Relaxed structures from a DFT study of interstitial Na at the C core of the basal 90° Shockley partial in SiC (P63mc)

They can include metastable forms and reference structures, such as a clean host or a free molecule. Learned potentials proposed many of the starting structures, and made any amorphous part.

The defect in the dipole's cell (C448NaSi448, net moment 1 μB), relaxed in r2SCAN:
897
Lattice="19.5304 -20.1947 -1.4829 17.7455 20.1947 1.5496 0 0 12.3107" pbc="T T T"
C 19.085 -17.974 -0.016
Si 20.881 -17.348 -0.007
C 20.975 -15.454 0.008
C 15.684 -15.426 -0.009
Si 17.457 -14.805 0
Si 22.766 -14.827 0.017
C 17.499 -12.912 0.016
C 22.812 -12.922 0.032
Si 15.736 -12.28 0.013
Si 21.039 -12.289 0.027
C 10.431 -10.408 0.021
C 15.741 -10.403 0.026
C 21.055 -10.395 0.038
Si 13.968 -9.784 0.026
Si 19.276 -9.766 0.035
Si 24.619 -9.747 0.048
C 8.654 -7.937 0.013
C 13.953 -7.91 0.039
C 19.259 -7.87 0.046
C 29.973 -7.827 0.048
Si 10.424 -7.339 0.033
Si 15.712 -7.276 0.042
C 31.809 -5.32 0.028
Si 12.185 -4.874 0.039
Si 6.931 -4.835 0.013
Si 28.181 -4.577 0.032
C 6.982 -2.971 0.009
C 12.193 -3.041 0.04
C 33.724 -2.815 0.002
C 28.17 -2.604 -0.003
Si 5.281 -2.27 -0.032
Si 31.958 -2.152 -0.019
Si 26.382 -12.309 0.05
C 26.398 -10.394 0.051
C 24.619 -7.832 0.057
Si 21.03 -7.235 0.054
Si 26.401 -7.178 0.061
C 10.426 -5.485 0.055
C 15.675 -5.399 0.054
C 20.982 -5.344 0.068
C 26.387 -5.258 0.072
Si 17.42 -4.743 0.061
Si 22.749 -4.695 0.08
C 17.329 -2.852 0.074
C 22.638 -2.802 0.106
Si 15.548 -2.247 0.068
Si 20.815 -2.191 0.093
Si 26.232 -2.075 0.121
C 15.385 -0.357 0.076
C 20.599 -0.307 0.11
Si 13.608 0.241 0.053
Si 18.798 0.317 0.089
Si 10.505 -2.37 0.164
Si 24.056 0.371 0.176
C 25.848 -0.22 0.287
C 11.031 -0.543 0.607
C 29.614 -0.195 1.301
C 12.552 -0.517 1.391
C 8.063 -0.423 1.404
Si 31.401 0.385 1.428
Si 18.23 -17.335 1.523
C 18.321 -15.444 1.538
Si 14.829 -14.777 1.532
Si 20.103 -14.814 1.548
C 14.856 -12.895 1.549
Si 13.091 -12.27 1.549
Si 7.777 -7.333 1.55
C 7.794 -5.475 1.545
C 4.395 -2.885 1.506
C 30.992 -2.761 1.532
Si 7.883 -2.326 1.51
Si 2.671 -2.221 1.494
Si 34.654 -2.189 1.537
Si 29.205 -2.052 1.498
C 2.825 -0.322 1.476
C 34.856 -0.295 1.501
Si 4.607 0.298 1.481
Si 36.654 0.329 1.523
C 4.887 2.186 1.486
C 31.578 2.274 1.501
Si 6.729 2.787 1.499
Si 33.351 2.88 1.519
Si 28.164 3.025 1.521
C 6.801 4.69 1.519
C 28.178 4.873 1.538
Si 29.947 5.454 1.538
C 12.206 9.774 1.544
Si 10.43 10.437 1.54
Si 15.777 10.403 1.547
C 15.798 12.305 1.531
C 21.102 12.285 1.543
Si 17.582 12.928 1.533
Si 22.874 12.894 1.548
Si 12.241 12.972 1.527
C 17.636 14.82 1.518
C 22.905 14.769 1.538
Si 19.425 15.447 1.52
Si 14.093 15.481 1.508
C 19.532 17.345 1.499
Si 17.789 17.99 1.49
C 23.641 -15.466 1.56
C 20.15 -12.916 1.562
C 25.483 -12.939 1.586
Si 18.382 -12.287 1.558
Si 23.707 -12.293 1.576
C 13.089 -10.405 1.562
C 18.392 -10.4 1.57
C 23.725 -10.389 1.584
Si 11.315 -9.798 1.562
Si 16.618 -9.773 1.569
Si 21.943 -9.757 1.58
Si 27.291 -9.747 1.593
C 11.306 -7.935 1.572
C 16.6 -7.886 1.582
C 21.934 -7.854 1.591
C 27.297 -7.82 1.597
Si 13.066 -7.309 1.583
Si 18.362 -7.251 1.587
Si 23.711 -7.211 1.598
Si 29.08 -7.172 1.586
C 13.042 -5.443 1.601
C 18.314 -5.365 1.602
C 23.674 -5.313 1.614
C 29.092 -5.238 1.573
Si 9.553 -4.866 1.588
Si 14.784 -4.786 1.593
Si 20.07 -4.72 1.61
Si 30.921 -4.662 1.563
Si 25.452 -4.647 1.621
C 9.579 -3.004 1.63
C 14.713 -2.904 1.601
C 19.959 -2.827 1.629
Si 12.941 -2.351 1.574
Si 18.155 -2.211 1.621
C 17.954 -0.325 1.633
Si 16.145 0.294 1.624
C 10.342 2.087 1.65
C 15.954 2.188 1.605
C 21.259 2.229 1.62
C 26.43 2.393 1.628
Si 12.244 2.69 1.59
Si 17.714 2.831 1.606
Si 22.994 2.879 1.628
C 12.206 4.626 1.568
C 17.62 4.72 1.588
C 22.926 4.764 1.599
Si 8.607 5.308 1.566
Si 14.006 5.303 1.574
Si 19.384 5.363 1.591
Si 24.667 5.437 1.589
C 8.629 7.23 1.551
C 13.985 7.22 1.561
C 19.342 7.256 1.574
C 24.647 7.308 1.574
C 29.954 7.323 1.557
Si 12.203 7.86 1.557
Si 17.56 7.874 1.568
Si 22.873 7.901 1.575
Si 28.181 7.929 1.56
C 17.551 9.766 1.553
C 22.861 9.775 1.563
Si 21.092 10.399 1.557
Si 26.401 10.393 1.566
C 25.361 -2.747 1.656
Si 23.501 -2.157 1.65
C 23.233 -0.279 1.701
Si 21.436 0.337 1.654
Si 9.827 0.214 1.779
Si 26.627 0.548 1.87
Si 28.828 0.551 2.803
Si 7.247 0.228 2.94
C 6.997 -2.966 3.037
Si 5.295 -2.263 3.034
C 5.459 -0.359 2.993
C 32.222 -0.265 2.981
Si 2.005 0.319 3.017
Si 34.017 0.347 3.033
C 7.597 2.122 3.05
C 2.209 2.212 3.02
C 29.004 2.397 3.039
Si 4.02 2.834 3.029
Si 30.762 2.945 3.046
C 16.878 17.358 3.034
C 19.082 -17.972 3.065
Si 20.877 -17.344 3.076
C 20.972 -15.45 3.088
C 15.683 -15.426 3.068
Si 17.457 -14.804 3.078
Si 22.764 -14.823 3.099
C 17.498 -12.911 3.094
C 22.811 -12.919 3.112
Si 15.736 -12.279 3.091
Si 21.038 -12.288 3.105
Si 26.383 -12.309 3.131
C 10.432 -10.408 3.098
C 15.739 -10.402 3.104
C 21.054 -10.394 3.116
C 26.398 -10.394 3.13
Si 13.967 -9.783 3.105
Si 19.275 -9.765 3.113
Si 24.619 -9.747 3.126
C 8.654 -7.94 3.091
C 13.951 -7.908 3.12
C 19.26 -7.87 3.124
C 24.619 -7.832 3.135
C 29.973 -7.827 3.126
Si 10.423 -7.336 3.108
Si 15.708 -7.27 3.123
Si 21.03 -7.235 3.131
Si 26.402 -7.178 3.138
C 10.413 -5.479 3.127
C 15.663 -5.39 3.138
C 20.982 -5.344 3.146
C 26.388 -5.258 3.15
C 31.808 -5.32 3.106
Si 6.934 -4.838 3.067
Si 12.146 -4.81 3.132
Si 17.408 -4.736 3.14
Si 28.181 -4.577 3.109
C 12.09 -2.911 3.14
C 33.723 -2.815 3.08
C 28.17 -2.603 3.074
Si 15.493 -2.236 3.143
Si 31.958 -2.152 3.059
C 15.195 -0.355 3.115
Si 13.286 0.23 3.086
C 13.201 2.129 3.119
C 18.62 2.211 3.145
C 34.193 2.237 3.058
Si 15 2.787 3.123
C 9.498 4.645 3.123
C 14.923 4.685 3.115
C 20.282 4.737 3.133
C 25.548 4.837 3.128
C 30.809 4.817 3.073
Si 5.914 5.342 3.061
Si 11.307 5.283 3.108
Si 16.704 5.339 3.119
Si 22.036 5.385 3.133
Si 27.302 5.472 3.087
C 11.306 7.211 3.094
C 16.668 7.24 3.106
C 22 7.272 3.115
C 27.297 7.333 3.097
Si 9.528 7.867 3.091
Si 14.882 7.861 3.098
Si 20.223 7.883 3.111
Si 25.523 7.921 3.109
C 9.537 9.788 3.08
C 14.881 9.763 3.085
C 20.21 9.767 3.097
C 25.516 9.783 3.106
Si 13.105 10.412 3.08
Si 18.439 10.4 3.089
Si 23.743 10.396 3.101
C 13.125 12.324 3.067
C 18.455 12.295 3.074
C 23.747 12.271 3.09
Si 14.917 12.94 3.066
Si 20.232 12.916 3.078
C 14.969 14.836 3.051
C 20.277 14.803 3.065
Si 22.055 15.418 3.072
Si 16.769 15.46 3.053
Si 22.749 -4.695 3.157
C 17.295 -2.842 3.152
C 22.637 -2.801 3.184
Si 10.31 -2.36 3.223
Si 20.814 -2.19 3.17
Si 26.233 -2.075 3.198
C 20.599 -0.306 3.186
Si 18.796 0.318 3.163
C 23.873 2.262 3.173
Si 9.47 2.723 3.168
Si 20.368 2.851 3.153
Si 25.573 2.975 3.164
Si 24.059 0.371 3.254
C 25.85 -0.22 3.365
C 9.73 -0.538 3.56
C 8.209 -0.557 4.284
C 29.613 -0.196 4.378
Si 4.669 0.295 4.542
Si 31.4 0.385 4.506
Si 18.228 -17.334 4.602
C 23.643 -15.466 4.638
C 18.319 -15.443 4.617
Si 14.829 -14.777 4.609
Si 20.1 -14.812 4.627
C 14.855 -12.895 4.627
C 20.148 -12.914 4.641
Si 13.09 -12.27 4.626
Si 18.381 -12.286 4.636
C 13.088 -10.404 4.639
C 18.391 -10.399 4.648
Si 11.315 -9.796 4.638
Si 16.617 -9.771 4.646
C 11.305 -7.931 4.648
Si 7.772 -7.338 4.625
C 7.784 -5.481 4.616
Si 30.921 -4.662 4.641
C 4.412 -2.882 4.577
C 30.992 -2.761 4.61
Si 7.865 -2.392 4.573
Si 2.685 -2.22 4.57
Si 34.651 -2.189 4.617
Si 29.205 -2.052 4.575
C 2.862 -0.321 4.55
C 34.851 -0.295 4.581
Si 36.645 0.331 4.606
C 4.894 2.189 4.567
C 31.578 2.274 4.578
Si 6.733 2.786 4.586
Si 33.35 2.881 4.597
Si 28.165 3.025 4.599
C 6.8 4.69 4.604
C 12.233 4.663 4.649
C 28.178 4.873 4.615
Si 8.61 5.302 4.648
Si 29.947 5.453 4.616
C 8.63 7.229 4.632
C 13.992 7.23 4.64
C 29.954 7.322 4.634
Si 12.204 7.858 4.631
Si 17.56 7.874 4.642
Si 28.182 7.928 4.637
C 12.206 9.773 4.62
C 17.551 9.766 4.629
C 22.86 9.772 4.64
Si 10.431 10.438 4.617
Si 15.776 10.401 4.621
Si 21.092 10.398 4.634
Si 26.402 10.391 4.644
C 15.797 12.304 4.607
C 21.101 12.284 4.619
Si 17.581 12.927 4.61
Si 22.874 12.892 4.625
Si 12.241 12.972 4.604
C 17.634 14.819 4.596
C 22.907 14.767 4.613
Si 19.422 15.446 4.601
Si 14.092 15.481 4.586
C 19.525 17.342 4.586
Si 17.783 17.99 4.575
C 17.956 19.887 4.555
C 25.483 -12.941 4.666
Si 23.708 -12.293 4.655
C 23.726 -10.389 4.662
Si 21.944 -9.757 4.658
Si 27.292 -9.745 4.671
C 16.599 -7.884 4.659
C 21.935 -7.854 4.668
C 27.298 -7.819 4.674
Si 13.061 -7.294 4.654
Si 18.362 -7.249 4.663
Si 23.712 -7.211 4.676
Si 29.08 -7.171 4.663
C 13.027 -5.419 4.669
C 18.311 -5.362 4.676
C 23.675 -5.313 4.691
C 29.092 -5.238 4.651
Si 9.549 -4.895 4.68
Si 14.764 -4.758 4.673
Si 20.068 -4.718 4.685
Si 25.452 -4.646 4.698
C 9.558 -3.061 4.742
C 14.662 -2.865 4.685
C 19.952 -2.824 4.701
C 25.362 -2.747 4.733
Si 12.871 -2.265 4.698
Si 18.144 -2.207 4.688
Si 23.502 -2.157 4.727
C 12.537 -0.384 4.723
C 17.923 -0.321 4.68
Si 16.092 0.296 4.659
Si 21.439 0.339 4.727
C 10.487 2.104 4.709
C 15.936 2.189 4.66
C 21.26 2.23 4.696
C 26.43 2.393 4.706
Si 12.291 2.757 4.671
Si 17.704 2.829 4.671
Si 22.995 2.88 4.705
C 17.616 4.719 4.661
C 22.927 4.764 4.675
Si 14.019 5.321 4.651
Si 19.382 5.362 4.665
Si 24.668 5.437 4.666
C 19.341 7.255 4.65
C 24.647 7.308 4.651
Si 22.873 7.9 4.652
C 23.235 -0.279 4.777
Si 10.66 0.205 4.937
Si 26.627 0.548 4.948
Si 7.465 0.203 5.919
Si 28.827 0.551 5.881
C 5.582 -0.361 6.023
C 19.082 -17.972 6.141
Si 20.878 -17.345 6.15
C 15.683 -15.426 6.146
Si 6.935 -4.851 6.148
C 7.002 -2.982 6.121
Si 5.318 -2.258 6.103
Si 31.957 -2.152 6.138
C 32.22 -0.265 6.06
Si 2.018 0.32 6.083
Si 34.014 0.347 6.113
C 7.672 2.107 6.096
C 2.212 2.213 6.096
C 34.191 2.237 6.136
C 29.004 2.397 6.117
Si 4.027 2.833 6.104
Si 30.761 2.945 6.124
Si 5.917 5.338 6.141
C 13.125 12.325 6.144
Si 14.917 12.94 6.143
C 14.968 14.836 6.129
C 20.281 14.803 6.142
Si 22.062 15.418 6.147
Si 16.768 15.46 6.132
C 16.874 17.357 6.115
C 20.972 -15.451 6.165
Si 17.456 -14.803 6.157
Si 22.764 -14.825 6.175
C 17.497 -12.911 6.172
C 22.81 -12.921 6.189
Si 15.735 -12.278 6.169
Si 21.038 -12.288 6.183
Si 26.385 -12.309 6.206
C 10.432 -10.406 6.176
C 15.738 -10.401 6.181
C 21.054 -10.394 6.193
C 26.4 -10.394 6.207
Si 13.966 -9.779 6.179
Si 19.276 -9.765 6.189
Si 24.62 -9.747 6.204
C 8.653 -7.942 6.167
C 13.949 -7.902 6.19
C 19.26 -7.869 6.2
C 24.62 -7.832 6.213
C 29.973 -7.825 6.203
Si 10.425 -7.343 6.191
Si 15.706 -7.265 6.196
Si 21.031 -7.235 6.208
Si 26.402 -7.178 6.216
C 10.419 -5.493 6.215
C 15.661 -5.383 6.207
C 20.982 -5.343 6.221
C 26.388 -5.258 6.227
C 31.808 -5.32 6.183
Si 12.151 -4.814 6.216
Si 17.409 -4.734 6.214
Si 22.749 -4.695 6.233
Si 28.181 -4.577 6.187
C 12.097 -2.93 6.242
C 17.302 -2.842 6.224
C 33.722 -2.816 6.159
C 28.17 -2.603 6.152
Si 15.507 -2.227 6.218
Si 20.813 -2.189 6.241
C 15.291 -0.341 6.21
Si 13.47 0.274 6.216
Si 18.789 0.319 6.221
C 13.262 2.169 6.201
C 18.615 2.212 6.213
Si 9.546 2.7 6.217
Si 15.033 2.813 6.201
Si 20.365 2.851 6.226
Si 25.572 2.975 6.242
C 9.524 4.635 6.192
C 14.944 4.707 6.192
C 20.282 4.738 6.208
C 25.548 4.837 6.206
C 30.809 4.817 6.15
Si 11.324 5.296 6.187
Si 16.717 5.35 6.196
Si 22.036 5.385 6.209
Si 27.302 5.472 6.165
C 11.311 7.22 6.173
C 16.676 7.249 6.184
C 22 7.271 6.193
C 27.297 7.333 6.175
Si 9.531 7.871 6.167
Si 14.889 7.869 6.175
Si 20.223 7.884 6.187
Si 25.523 7.92 6.187
C 9.538 9.791 6.157
C 14.883 9.769 6.162
C 20.209 9.767 6.174
C 25.515 9.781 6.184
Si 13.106 10.414 6.156
Si 18.439 10.4 6.166
Si 23.742 10.392 6.178
C 18.456 12.296 6.151
C 23.744 12.265 6.167
Si 20.233 12.915 6.155
C 22.637 -2.801 6.258
Si 10.331 -2.387 6.314
Si 26.233 -2.075 6.276
C 20.595 -0.305 6.252
Si 24.058 0.371 6.331
C 23.872 2.262 6.251
C 25.849 -0.22 6.443
C 9.921 -0.55 6.626
C 8.299 -0.564 7.345
C 29.612 -0.195 7.457
C 4.418 -2.882 7.644
Si 7.903 -2.397 7.643
Si 2.693 -2.219 7.639
C 2.885 -0.321 7.602
Si 4.707 0.291 7.567
Si 31.398 0.386 7.584
C 4.92 2.183 7.629
Si 6.775 2.755 7.643
Si 17.788 17.991 7.65
C 17.964 19.888 7.627
Si 18.229 -17.334 7.678
C 23.647 -15.473 7.71
C 18.32 -15.443 7.694
Si 14.828 -14.777 7.687
Si 20.101 -14.813 7.704
C 14.855 -12.895 7.704
C 20.148 -12.915 7.718
C 25.484 -12.943 7.738
Si 13.09 -12.27 7.703
Si 18.381 -12.286 7.714
Si 23.708 -12.294 7.73
C 13.089 -10.405 7.715
C 18.392 -10.399 7.725
C 23.726 -10.39 7.739
Si 11.315 -9.796 7.719
Si 16.618 -9.771 7.721
Si 21.944 -9.757 7.735
Si 27.292 -9.745 7.748
C 11.306 -7.932 7.732
C 16.6 -7.884 7.731
C 21.935 -7.854 7.745
Si 7.775 -7.34 7.703
Si 13.065 -7.3 7.731
Si 18.363 -7.25 7.738
Si 29.08 -7.171 7.741
C 7.792 -5.486 7.695
C 13.039 -5.431 7.744
C 18.315 -5.364 7.749
C 29.092 -5.238 7.729
Si 14.775 -4.762 7.749
Si 30.921 -4.662 7.719
C 30.991 -2.761 7.688
Si 34.653 -2.189 7.693
Si 29.204 -2.052 7.654
C 34.854 -0.295 7.658
Si 16.168 0.303 7.739
Si 36.651 0.33 7.679
C 15.962 2.198 7.741
C 31.577 2.274 7.657
Si 12.347 2.781 7.746
Si 33.349 2.881 7.675
Si 28.164 3.024 7.677
C 6.818 4.673 7.675
C 12.257 4.683 7.728
C 17.626 4.726 7.739
C 28.178 4.873 7.693
Si 8.623 5.302 7.708
Si 14.038 5.336 7.729
Si 19.388 5.366 7.743
Si 24.667 5.437 7.744
Si 29.946 5.453 7.694
C 8.634 7.228 7.705
C 14 7.242 7.717
C 19.345 7.258 7.728
C 24.647 7.308 7.729
C 29.954 7.322 7.712
Si 12.211 7.867 7.708
Si 17.564 7.879 7.721
Si 22.873 7.899 7.73
Si 28.182 7.929 7.715
C 12.209 9.779 7.698
C 17.552 9.769 7.707
C 22.86 9.771 7.719
Si 10.432 10.44 7.694
Si 15.778 10.405 7.699
Si 21.091 10.397 7.712
Si 26.401 10.39 7.722
C 15.798 12.306 7.685
C 21.1 12.283 7.697
Si 17.582 12.927 7.687
Si 22.874 12.888 7.702
Si 12.241 12.973 7.681
C 17.636 14.819 7.673
C 22.907 14.762 7.69
Si 19.425 15.446 7.677
Si 14.092 15.481 7.664
C 19.531 17.342 7.659
C 27.298 -7.819 7.752
Si 23.712 -7.211 7.753
C 23.674 -5.313 7.768
Si 9.558 -4.894 7.765
Si 20.072 -4.719 7.761
Si 25.452 -4.646 7.775
C 9.583 -3.065 7.835
C 14.693 -2.871 7.761
C 19.962 -2.826 7.776
C 25.361 -2.747 7.81
Si 12.914 -2.265 7.776
Si 18.16 -2.208 7.76
Si 23.5 -2.157 7.803
C 12.703 -0.373 7.774
C 17.967 -0.322 7.759
Si 21.433 0.337 7.801
C 10.565 2.109 7.766
C 21.256 2.229 7.772
C 26.43 2.393 7.784
Si 17.719 2.836 7.751
Si 22.992 2.879 7.782
C 22.925 4.764 7.753
C 23.231 -0.279 7.852
Si 10.868 0.2 8.005
Si 26.625 0.548 8.026
Si 7.433 0.135 8.991
Si 28.826 0.551 8.96
C 5.54 -0.37 9.073
C 32.222 -0.265 9.137
Si 2.034 0.317 9.146
C 19.086 -17.973 9.216
Si 20.882 -17.348 9.223
C 20.974 -15.454 9.24
C 15.683 -15.426 9.224
Si 17.457 -14.804 9.234
Si 22.767 -14.828 9.249
C 17.498 -12.912 9.249
Si 15.736 -12.28 9.246
C 8.655 -7.935 9.25
Si 6.94 -4.845 9.219
C 7.012 -2.983 9.188
C 33.723 -2.816 9.236
C 28.169 -2.603 9.23
Si 5.32 -2.264 9.172
Si 31.957 -2.152 9.215
Si 34.016 0.347 9.189
C 7.703 2.091 9.175
C 2.218 2.21 9.165
C 34.191 2.237 9.213
C 29.004 2.397 9.195
Si 4.033 2.822 9.166
Si 9.633 2.767 9.237
Si 30.761 2.945 9.202
C 30.808 4.818 9.228
Si 5.921 5.335 9.205
Si 27.301 5.472 9.242
Si 9.533 7.872 9.242
C 9.539 9.792 9.234
C 14.885 9.773 9.241
Si 13.107 10.416 9.235
Si 18.439 10.402 9.245
C 13.125 12.327 9.223
C 18.456 12.296 9.23
C 23.745 12.266 9.245
Si 14.918 12.941 9.222
Si 20.234 12.916 9.233
C 14.969 14.837 9.207
C 20.283 14.803 9.219
Si 22.065 15.419 9.22
Si 16.77 15.46 9.208
C 16.877 17.358 9.19
C 22.812 -12.923 9.265
Si 21.039 -12.289 9.26
Si 26.384 -12.309 9.28
C 10.431 -10.407 9.254
C 15.741 -10.403 9.258
C 21.055 -10.395 9.271
C 26.399 -10.395 9.284
Si 13.969 -9.786 9.255
Si 19.276 -9.765 9.267
Si 24.619 -9.747 9.281
C 13.956 -7.913 9.263
C 19.26 -7.87 9.277
C 24.619 -7.832 9.29
C 29.973 -7.826 9.281
Si 10.427 -7.335 9.276
Si 15.712 -7.272 9.27
Si 21.03 -7.235 9.285
Si 26.401 -7.178 9.294
C 10.425 -5.48 9.304
C 15.674 -5.393 9.279
C 20.983 -5.344 9.299
C 26.387 -5.258 9.305
C 31.809 -5.32 9.261
Si 12.168 -4.823 9.288
Si 17.42 -4.739 9.289
Si 22.75 -4.695 9.311
Si 28.18 -4.577 9.265
C 12.136 -2.955 9.311
C 17.328 -2.848 9.299
C 22.639 -2.802 9.336
Si 15.546 -2.233 9.289
Si 20.817 -2.191 9.32
C 15.374 -0.344 9.281
C 20.603 -0.307 9.335
Si 13.584 0.271 9.27
Si 18.805 0.318 9.307
C 13.294 2.17 9.289
C 18.619 2.212 9.297
C 23.87 2.262 9.328
Si 15.057 2.821 9.284
Si 20.368 2.851 9.307
Si 25.571 2.975 9.319
C 9.545 4.663 9.259
C 14.956 4.714 9.272
C 20.283 4.738 9.288
C 25.547 4.837 9.284
Si 11.348 5.317 9.262
Si 16.726 5.355 9.275
Si 22.037 5.385 9.289
C 11.318 7.231 9.251
C 16.68 7.253 9.262
C 22.001 7.272 9.272
C 27.297 7.333 9.252
Si 14.894 7.876 9.254
Si 20.224 7.885 9.267
Si 25.523 7.921 9.265
C 20.21 9.768 9.253
C 25.516 9.783 9.263
Si 23.742 10.393 9.256
Si 10.385 -2.325 9.381
Si 26.231 -2.075 9.353
Si 24.054 0.37 9.408
C 25.846 -0.22 9.52
C 10.311 -0.51 9.589
C 29.613 -0.195 10.535
C 4.42 -2.878 10.724
Si 2.691 -2.22 10.715
Si 29.205 -2.052 10.731
C 7.652 -0.628 10.662
C 2.877 -0.323 10.68
C 34.857 -0.295 10.732
Si 4.693 0.28 10.656
Si 31.4 0.386 10.662
C 4.91 2.175 10.702
C 31.578 2.274 10.734
Si 6.741 2.776 10.708
C 6.812 4.682 10.741
Si 14.093 15.481 10.742
C 19.536 17.344 10.731
Si 17.792 17.991 10.724
C 17.975 19.887 10.698
Si 18.231 -17.336 10.755
C 23.646 -15.473 10.786
C 18.321 -15.445 10.771
Si 14.829 -14.777 10.765
Si 20.103 -14.815 10.78
C 14.856 -12.896 10.782
C 20.15 -12.917 10.795
C 25.485 -12.942 10.815
Si 13.091 -12.27 10.781
Si 18.382 -12.287 10.791
Si 23.708 -12.295 10.807
C 13.091 -10.405 10.793
C 18.393 -10.4 10.803
C 23.726 -10.39 10.816
Si 11.316 -9.799 10.795
Si 16.619 -9.773 10.8
Si 21.944 -9.757 10.813
Si 27.291 -9.746 10.825
C 11.31 -7.937 10.808
C 16.601 -7.887 10.81
C 21.934 -7.854 10.824
C 27.297 -7.819 10.83
Si 7.779 -7.32 10.784
Si 13.073 -7.317 10.804
Si 18.364 -7.252 10.817
Si 23.711 -7.211 10.831
Si 29.08 -7.172 10.819
C 7.795 -5.452 10.783
C 13.058 -5.458 10.811
C 18.317 -5.366 10.829
C 23.674 -5.313 10.846
C 29.092 -5.238 10.806
Si 9.564 -4.845 10.844
Si 14.794 -4.783 10.823
Si 20.073 -4.721 10.84
Si 30.921 -4.662 10.797
C 14.743 -2.897 10.831
C 30.992 -2.761 10.765
Si 7.836 -2.408 10.768
Si 12.982 -2.318 10.829
Si 18.167 -2.212 10.844
Si 34.655 -2.189 10.769
C 12.909 -0.423 10.824
C 17.979 -0.325 10.849
Si 16.185 0.298 10.833
Si 36.656 0.33 10.752
Na 8.946 0.936 10.787
C 15.96 2.193 10.834
Si 12.388 2.807 10.837
Si 17.719 2.835 10.837
Si 33.35 2.881 10.753
Si 28.164 3.025 10.754
C 12.271 4.7 10.807
C 17.625 4.724 10.821
C 22.926 4.764 10.832
C 28.178 4.873 10.771
Si 8.618 5.306 10.782
Si 14.046 5.346 10.807
Si 19.388 5.365 10.824
Si 24.667 5.437 10.822
Si 29.946 5.454 10.771
C 8.633 7.229 10.779
C 14.004 7.247 10.794
C 19.345 7.258 10.808
C 24.647 7.308 10.807
C 29.954 7.323 10.789
Si 12.212 7.869 10.789
Si 17.564 7.878 10.801
Si 22.873 7.901 10.809
Si 28.181 7.929 10.792
C 12.209 9.779 10.777
C 17.552 9.769 10.787
C 22.861 9.774 10.798
Si 10.431 10.439 10.772
Si 15.778 10.404 10.78
Si 21.092 10.399 10.79
Si 26.402 10.394 10.802
C 15.798 12.306 10.765
C 21.102 12.285 10.776
Si 17.582 12.928 10.766
Si 22.875 12.893 10.78
Si 12.241 12.973 10.76
C 17.637 14.82 10.751
C 22.91 14.767 10.767
Si 19.427 15.447 10.752
Si 25.452 -4.647 10.854
C 9.587 -2.966 10.922
C 19.966 -2.828 10.857
C 25.36 -2.747 10.889
Si 23.5 -2.158 10.883
C 23.231 -0.279 10.933
Si 21.434 0.337 10.885
C 10.642 2.167 10.9
C 21.257 2.228 10.853
C 26.429 2.393 10.861
Si 22.993 2.879 10.861
Si 11.192 0.155 11.048
Si 26.625 0.548 11.103
Si 28.827 0.551 12.037
C 32.224 -0.265 12.214
Si 2.023 0.316 12.228
C 2.215 2.208 12.244
Si 4.028 2.823 12.248
C 5.4 -0.369 12.259
Si 7.169 0.187 12.258
Si 34.018 0.347 12.265
C 7.612 2.12 12.262
C 34.193 2.237 12.29
C 29.004 2.397 12.272
Si 30.761 2.945 12.279
C 9.515 4.672 12.337
C 30.809 4.818 12.306
Si 5.918 5.337 12.284
Si 11.327 5.304 12.338
Si 27.301 5.473 12.32
C 11.312 7.223 12.327
C 16.675 7.247 12.341
C 22 7.271 12.35
C 27.297 7.333 12.33
Si 9.529 7.869 12.32
Si 14.888 7.868 12.337
Si 20.223 7.884 12.345
Si 25.523 7.922 12.343
C 9.537 9.789 12.311
C 14.883 9.768 12.322
C 20.21 9.768 12.331
C 25.516 9.783 12.34
Si 13.106 10.414 12.315
Si 18.44 10.401 12.324
Si 23.745 10.399 12.334
C 13.125 12.326 12.301
C 18.457 12.296 12.308
C 23.749 12.275 12.323
Si 14.918 12.941 12.3
Si 20.234 12.917 12.311
C 14.969 14.837 12.284
C 20.284 14.805 12.296
Si 22.066 15.421 12.299
Si 16.77 15.461 12.285
C 16.879 17.358 12.265
C 13.275 2.136 12.385
C 18.618 2.21 12.381
C 23.871 2.261 12.406
Si 9.555 2.784 12.401
Si 15.042 2.809 12.377
Si 20.367 2.85 12.387
Si 25.572 2.975 12.397
C 14.943 4.702 12.353
C 20.282 4.737 12.367
C 25.548 4.837 12.362
Si 16.717 5.348 12.357
Si 22.036 5.385 12.367
C 17.968 19.887 13.775
